Computed values

HSE06 run on Sb3InGa2Se6Te3, sheet (remark: doubtful: it includes the strain energy of another functional's geometry) finished: alloy formation energy referenced to the corresponding SbGaSe₂Te and SbInSe₂Te sheets = -1.841 meV per atom